Computed values

[DFT-r2SCAN] cubic Ni4ThLa [F-43m]: volume = 16.1 Å³/atom
[DFT-r2SCAN] orthorhombic ThLaN2 [Pmmn]: density = 9.26 g/cm³, energy above competing phases = 12 meV/atom, cohesive energy = 6.55 eV/atom, states at Fermi level = 0.29 per eV per atom